First-principles data

Compound  Space group  System  Functional  Average DOS within approximately ±0.4 eV of the Fermi level [states/eV per atom]
Nb4Ba3O12  No. 229  potassium incorporated on the barium sublattice, 1 in every 6 substituted  r2SCAN+SOC  0.162